DFT results

r2SCAN+rVV10 shifted to the HSE06 gap predicts that C7H7NO3 (space group No. 2) has an onset of direct absorption at 1 per μm of 3.23 eV, a calculated onset above band gap of 0.17 eV, an onset of direct absorption at 10 per μm of 3.33 eV, a direct absorption at 589 nm of 0.00 per μm and an efficiency of an ideal solar cell 0.5 μm thick by direct absorption of 2.5 %.
r2SCAN+rVV10 shifted to the HSE06 gap gives C5H7Cl2N5 (space group No. 62) an onset of direct absorption at 1 per μm of 3.82 eV, a calculated onset above band gap of 0.02 eV, an onset of direct absorption at 10 per μm of 4.08 eV, a direct absorption at 589 nm of 0.00 per μm and an efficiency of an ideal solar cell 0.5 μm thick by direct absorption of 0.2 %.
r2SCAN shifted to the HSE06 gap predicts that RbLi2Be2F7 (space group P21/c) has an onset of direct absorption at 1 per μm of 10.01 eV, a calculated onset above band gap of 0.31 eV, an onset of direct absorption at 10 per μm of 10.62 eV, a direct absorption at 589 nm of 0.00 per μm and an efficiency of an ideal solar cell 0.5 μm thick by direct absorption of 0.0 %.
r2SCAN+U shifted to the HSE06 gap predicts that AsCaCoFO4 (space group No. 15) has an onset of direct absorption at 1 per μm of 5.19 eV, a calculated onset above band gap of 0.79 eV, an onset of direct absorption at 10 per μm of 6.02 eV, a direct absorption at 589 nm of 0.00 per μm and an efficiency of an ideal solar cell 0.5 μm thick by direct absorption of 0.0 %.
r2SCAN shifted to the HSE06 gap+SOC gives AuLaO2 (space group No. 166) an onset of direct absorption at 1 per μm of 3.60 eV, a calculated onset above band gap of 0.15 eV, an onset of direct absorption at 10 per μm of 3.87 eV, a direct absorption at 589 nm of 0.00 per μm and an efficiency of an ideal solar cell 0.5 μm thick by direct absorption of 0.8 %.
r2SCAN+rVV10 shifted to the HSE06 gap predicts that N2O2S4 (space group No. 2) has an onset of direct absorption at 1 per μm of 3.29 eV, a calculated onset above band gap of 0.42 eV, an onset of direct absorption at 10 per μm of 3.40 eV, a direct absorption at 589 nm of 0.00 per μm and an efficiency of an ideal solar cell 0.5 μm thick by direct absorption of 2.0 %.
r2SCAN+rVV10 shifted to the HSE06 gap predicts that BrCl6KTc (space group No. 5) has an onset of direct absorption at 1 per μm of 2.90 eV, a calculated onset above band gap of 0.01 eV, an onset of direct absorption at 10 per μm of 3.73 eV, a direct absorption at 589 nm of 0.00 per μm and an efficiency of an ideal solar cell 0.5 μm thick by direct absorption of 5.4 %.
r2SCAN+U shifted to the HSE06 gap gives Ag2Co3F8 (space group C2/m) an onset of direct absorption at 1 per μm of 4.31 eV, a calculated onset above band gap of 1.14 eV, an onset of direct absorption at 10 per μm of 5.55 eV, a direct absorption at 589 nm of 0.00 per μm and an efficiency of an ideal solar cell 0.5 μm thick by direct absorption of 0.3 %.
r2SCAN shifted to the HSE06 gap gives O6RaTeTi (space group No. 163) an onset of direct absorption at 1 per μm of 4.80 eV, a calculated onset above band gap of 0.75 eV, an onset of direct absorption at 10 per μm of 5.15 eV, a direct absorption at 589 nm of 0.00 per μm and an efficiency of an ideal solar cell 0.5 μm thick by direct absorption of 0.0 %.
r2SCAN+rVV10 shifted to the HSE06 gap predicts that ordered Rb0.5K0.5Cl (space group No. 166) has an onset of direct absorption at 1 per μm of 6.46 eV, a calculated onset above band gap of 0.01 eV, an onset of direct absorption at 10 per μm of 7.22 eV, a direct absorption at 589 nm of 0.00 per μm and an efficiency of an ideal solar cell 0.5 μm thick by direct absorption of 0.0 %.
r2SCAN+U+rVV10 shifted to the HSE06 gap predicts that NiSO3·6H2O (space group No. 146) has an onset of direct absorption at 1 per μm of 5.75 eV, a calculated onset above band gap of 0.07 eV, an onset of direct absorption at 10 per μm of 7.20 eV, a direct absorption at 589 nm of 0.00 per μm and an efficiency of an ideal solar cell 0.5 μm thick by direct absorption of 0.0 %.
r2SCAN shifted to the HSE06 gap predicts that GaO7SbSm2 (space group No. 74) (remark: 4f levels left out) has an onset of direct absorption at 1 per μm of 4.47 eV, a calculated onset above band gap of 0.30 eV, an onset of direct absorption at 10 per μm of 5.46 eV, a direct absorption at 589 nm of 0.00 per μm and an efficiency of an ideal solar cell 0.5 μm thick by direct absorption of 0.0 %.
r2SCAN+U shifted to the HSE06 gap gives Mg2FeV3O11 (space group P-1) an onset of direct absorption at 1 per μm of 3.50 eV, a calculated onset above band gap of 0.02 eV, an onset of direct absorption at 10 per μm of 4.19 eV, a direct absorption at 589 nm of 0.00 per μm and an efficiency of an ideal solar cell 0.5 μm thick by direct absorption of 0.9 %.
r2SCAN+U shifted to the HSE06 gap predicts that F4H2Mn (space group No. 70) has an onset of direct absorption at 1 per μm of 7.79 eV, a calculated onset above band gap of 1.25 eV, an onset of direct absorption at 10 per μm of 8.16 eV, a direct absorption at 589 nm of 0.00 per μm and an efficiency of an ideal solar cell 0.5 μm thick by direct absorption of 0.0 %.
r2SCAN shifted to the HSE06 gap predicts that Na5CuO2(OH)2 (space group Pnma) has an onset of direct absorption at 1 per μm of 4.02 eV, a calculated onset above band gap of 0.69 eV, an onset of direct absorption at 10 per μm of 4.53 eV, a direct absorption at 589 nm of 0.00 per μm and an efficiency of an ideal solar cell 0.5 μm thick by direct absorption of 0.4 %.
r2SCAN+rVV10 shifted to the HSE06 gap predicts that C16H16N2 (space group No. 14) has an onset of direct absorption at 1 per μm of 3.17 eV, a calculated onset above band gap of 0.02 eV, an onset of direct absorption at 10 per μm of 3.27 eV, a direct absorption at 589 nm of 0.00 per μm and an efficiency of an ideal solar cell 0.5 μm thick by direct absorption of 3.0 %.
r2SCAN+rVV10 shifted to the HSE06 gap predicts that Cs3Hf2P5S18 (space group No. 9) has an onset of direct absorption at 1 per μm of 3.26 eV, a calculated onset above band gap of 0.10 eV, an onset of direct absorption at 10 per μm of 3.82 eV, a direct absorption at 589 nm of 0.00 per μm and an efficiency of an ideal solar cell 0.5 μm thick by direct absorption of 2.5 %.
r2SCAN+rVV10 shifted to the HSE06 gap predicts that C15H16N4O2 (space group No. 9) has an onset of direct absorption at 1 per μm of 4.62 eV, a calculated onset above band gap of 0.03 eV, an onset of direct absorption at 10 per μm of 4.98 eV, a direct absorption at 589 nm of 0.00 per μm and an efficiency of an ideal solar cell 0.5 μm thick by direct absorption of 0.0 %.
r2SCAN+U shifted to the HSE06 gap gives BaF7NiZn (space group No. 14) an onset of direct absorption at 1 per μm of 2.97 eV, a calculated onset above band gap of 0.03 eV, an onset of direct absorption at 10 per μm of 3.17 eV, a direct absorption at 589 nm of 0.00 per μm and an efficiency of an ideal solar cell 0.5 μm thick by direct absorption of 4.8 %.
r2SCAN shifted to the HSE06 gap+SOC predicts that BaCaCl8Pb2 (space group No. 47) has an onset of direct absorption at 1 per μm of 4.32 eV, a calculated onset above band gap of 0.56 eV, an onset of direct absorption at 10 per μm of 4.51 eV, a direct absorption at 589 nm of 0.00 per μm and an efficiency of an ideal solar cell 0.5 μm thick by direct absorption of 0.0 %.
r2SCAN+rVV10 shifted to the HSE06 gap gives Br4CaRbTl (space group No. 107) an onset of direct absorption at 1 per μm of 5.11 eV, a calculated onset above band gap of 0.04 eV, an onset of direct absorption at 10 per μm of 5.25 eV, a direct absorption at 589 nm of 0.00 per μm and an efficiency of an ideal solar cell 0.5 μm thick by direct absorption of 0.0 %.
r2SCAN shifted to the HSE06 gap predicts that Ag2CeO6Te (space group No. 148) has an onset of direct absorption at 1 per μm of 2.92 eV, a calculated onset above band gap of 0.26 eV, an onset of direct absorption at 10 per μm of 3.06 eV, a direct absorption at 589 nm of 0.00 per μm and an efficiency of an ideal solar cell 0.5 μm thick by direct absorption of 5.5 %.
r2SCAN shifted to the HSE06 gap predicts that AmNbO6Sr2 (space group No. 14) has an onset of direct absorption at 1 per μm of 2.81 eV, a calculated onset above band gap of 0.06 eV, an onset of direct absorption at 10 per μm of 2.99 eV, a direct absorption at 589 nm of 0.00 per μm and an efficiency of an ideal solar cell 0.5 μm thick by direct absorption of 5.9 %.
r2SCAN shifted to the HSE06 gap gives LiAlSeS (space group Cc) an onset of direct absorption at 1 per μm of 4.77 eV, a calculated onset above band gap of 0.60 eV, an onset of direct absorption at 10 per μm of 5.15 eV, a direct absorption at 589 nm of 0.00 per μm and an efficiency of an ideal solar cell 0.5 μm thick by direct absorption of 0.0 %.
r2SCAN+U shifted to the HSE06 gap gives CaMn2O4 (space group No. 2) an onset of direct absorption at 1 per μm of 3.64 eV, a calculated onset above band gap of 0.12 eV, an onset of direct absorption at 10 per μm of 4.49 eV, a direct absorption at 589 nm of 0.00 per μm and an efficiency of an ideal solar cell 0.5 μm thick by direct absorption of 0.7 %.
r2SCAN+U+rVV10 shifted to the HSE06 gap gives Cl4KMoO (space group No. 14) an onset of direct absorption at 1 per μm of 3.09 eV, a calculated onset above band gap of 0.13 eV, an onset of direct absorption at 10 per μm of 3.80 eV, a direct absorption at 589 nm of 0.00 per μm and an efficiency of an ideal solar cell 0.5 μm thick by direct absorption of 2.8 %.
r2SCAN+rVV10 shifted to the HSE06 gap predicts that C28H28CoN2O6 (space group No. 2) has an onset of direct absorption at 1 per μm of 3.25 eV, a calculated onset above band gap of 0.38 eV, an onset of direct absorption at 10 per μm of 3.42 eV, a direct absorption at 589 nm of 0.00 per μm and an efficiency of an ideal solar cell 0.5 μm thick by direct absorption of 2.8 %.
r2SCAN shifted to the HSE06 gap predicts that H6Li4Os (space group No. 167) has an onset of direct absorption at 1 per μm of 4.28 eV, a calculated onset above band gap of 0.27 eV, an onset of direct absorption at 10 per μm of 4.68 eV, a direct absorption at 589 nm of 0.00 per μm and an efficiency of an ideal solar cell 0.5 μm thick by direct absorption of 0.0 %.
r2SCAN+U shifted to the HSE06 gap gives Li2MnGeO4 (space group Pmn21) an onset of direct absorption at 1 per μm of 4.15 eV, a calculated onset above band gap of 0.17 eV, an onset of direct absorption at 10 per μm of 6.07 eV, a direct absorption at 589 nm of 0.00 per μm and an efficiency of an ideal solar cell 0.5 μm thick by direct absorption of 0.0 %.
r2SCAN shifted to the HSE06 gap predicts that F10Hg4Pb (space group No. 87) has an onset of direct absorption at 1 per μm of 3.66 eV, a calculated onset above band gap of 0.75 eV, an onset of direct absorption at 10 per μm of 3.67 eV, a direct absorption at 589 nm of 0.00 per μm and an efficiency of an ideal solar cell 0.5 μm thick by direct absorption of 0.5 %.
r2SCAN+U shifted to the HSE06 gap gives MgNiO8W2 (space group No. 1) an onset of direct absorption at 1 per μm of 4.75 eV, a calculated onset above band gap of 0.08 eV, an onset of direct absorption at 10 per μm of 4.99 eV, a direct absorption at 589 nm of 0.00 per μm and an efficiency of an ideal solar cell 0.5 μm thick by direct absorption of 0.0 %.
r2SCAN+rVV10 shifted to the HSE06 gap gives NdBiI6 (space group C2) (remark: 4f levels left out) an onset of direct absorption at 1 per μm of 3.69 eV, a calculated onset above band gap of 0.21 eV, an onset of direct absorption at 10 per μm of 3.76 eV, a direct absorption at 589 nm of 0.00 per μm and an efficiency of an ideal solar cell 0.5 μm thick by direct absorption of 0.6 %.